{"compound": "cubic diamond (C)", "system": "S substitutional (S_C), defect charge +2, concentration 1e20 cm⁻³, carrier-phonon scattering not included", "method": "r2SCAN + T-matrix and Boltzmann transport", "remark": "this method missed its lab check on dopants that give free carriers", "lattice thermal conductivity suppression (1 − κ_L/κ_L,0) at 300 K [%]": 59, "defect contribution to the thermal resistivity at 300 K [m K/kW]": 0.61}